Computed values

RPBE//rev-vdW-DF2 gives CH₃CH(CH₃)CH₃(a) → CH₃C(CH₃)CH₃(a) + H(a) on the Ru(10-11) facet an energy of the transition state relative to the gas-phase reactant of 1.25 eV.
r²SCAN+rVV10//rev-vdW-DF2 gives the reaction Mo(C6H6)2* → Mo(cyclo[CCHCHCHCHCH])(C6H6)* + H* on Mo(110) precovered with 4.6 NH per nm² (A = 1.75 nm²) (remark: the same calculation in rev-vdW-DF2 missed its lab check on clean surfaces' barriers; any barrier to entering the layer is left out) an energy of the transition state relative to the gas-phase reactant of -0.73 eV.